Simulation summary

| Formula | Space group | Method | Result |
|---|---|---|---|
| Pd3AuB | C2/m | DFT (r2SCAN) | number of electrons in occupied 4d states per Pd atom 9.2; occupied Pd 4d band center relative to the Fermi level -3.21 eV; number of electrons in occupied 5d states per Au atom 9.7; occupied Au 5d band center relative to the Fermi level -3.88 eV; number of electrons in occupied 2p states per B atom 2.2; occupied B 2p band center relative to the Fermi level -4.80 eV |
| NbV5Sn2 | P-4m2 | DFT (r2SCAN) | number of electrons in occupied 5p states per Sn atom 3.2; occupied Sn 5p band center relative to the Fermi level -3.34 eV |
| Cs3Tl2Br9 | P-3m1 | r2SCAN+rVV10 | number of electrons in occupied 5p states per Cs atom 6.0; occupied Cs 5p band centre relative to the VBM -6.44 eV; number of electrons in occupied 6s states per Tl atom 1.2; occupied Tl 6s band centre relative to the VBM -5.62 eV; number of electrons in occupied 6p states per Tl atom 1.4; number of electrons in occupied 4p states per Br atom 5.4 |
| TiPdCuGa | F-43m | DFT (r2SCAN) | number of electrons in occupied 3d states per Ti atom 2.9; occupied Ti 3d band center relative to the Fermi level -2.10 eV; number of electrons in occupied 4d states per Pd atom 9.2; occupied Pd 4d band center relative to the Fermi level -4.00 eV; number of electrons in occupied 3d states per Cu atom 9.7; occupied Cu 3d band center relative to the Fermi level -3.39 eV |
| Hf5RhSb2 | I4/mcm | DFT (r2SCAN) | number of electrons in occupied 5d states per Hf atom 3.1; occupied Hf 5d band center relative to the Fermi level -2.11 eV; number of electrons in occupied 4d states per Rh atom 8.2; occupied Rh 4d band center relative to the Fermi level -3.25 eV; number of electrons in occupied 5s states per Sb atom 1.4; occupied Sb 5s band center relative to the Fermi level -10.63 eV |
| La2VRh3As4 | P-4m2 | DFT (r2SCAN) | number of electrons in occupied 5d states per La atom 2.1; occupied La 5d band center relative to the Fermi level -2.75 eV; number of electrons in occupied 4f states per La atom 0.2; occupied La 4f band center relative to the Fermi level -1.79 eV; number of electrons in occupied 3d states per V atom 3.9; occupied V 3d band center relative to the Fermi level -1.49 eV |
| Sc6RhAl2 | P-62m | DFT (r2SCAN) | number of electrons in occupied 3d states per Sc atom 1.8; occupied Sc 3d band center relative to the Fermi level -1.33 eV; number of electrons in occupied 4d states per Rh atom 8.4; occupied Rh 4d band center relative to the Fermi level -2.85 eV; number of electrons in occupied 3p states per Al atom 2.7; occupied Al 3p band center relative to the Fermi level -1.75 eV |
| Ba2Ir3PtSb4 | P-4m2 | DFT (r2SCAN) | number of electrons in occupied 5s states per Sb atom 1.7; occupied Sb 5s band center relative to the Fermi level -10.00 eV; number of electrons in occupied 5p states per Sb atom 3.5; occupied Sb 5p band center relative to the Fermi level -3.82 eV |
| boussingaultite ((NH4)2Mg(SO4)2·6H2O) | - | r2SCAN+rVV10 | number of electrons in occupied 2p states per O atom 5.0; occupied O 2p band centre relative to the VBM -2.78 eV |
| CaCuGe3 | P2/m | DFT (r2SCAN) | number of electrons in occupied 3d states per Cu atom 9.7; occupied Cu 3d band center relative to the Fermi level -3.88 eV; number of electrons in occupied 4s states per Ge atom 1.5; occupied Ge 4s band center relative to the Fermi level -8.78 eV; number of electrons in occupied 4p states per Ge atom 3.1; occupied Ge 4p band center relative to the Fermi level -3.34 eV |
| C16H12N2OS | P-1 | r2SCAN+rVV10 | number of electrons in occupied 2p states per C atom 2.7; occupied C 2p band centre relative to the VBM -5.18 eV; number of electrons in occupied 1s states per H atom 0.7; occupied H 1s band centre relative to the VBM -6.17 eV; number of electrons in occupied 2p states per O atom 4.7; occupied O 2p band centre relative to the VBM -3.19 eV |
| AgAsF6 | R-3 | DFT (r2SCAN) | number of electrons in occupied 4d states per Ag atom 10; occupied Ag 4d band centre relative to the VBM -0.41 eV; number of electrons in occupied 4s states per As atom 0.6; occupied As 4s band centre relative to the VBM -10.91 eV; number of electrons in occupied 4p states per As atom 0.9; occupied As 4p band centre relative to the VBM -7.15 eV |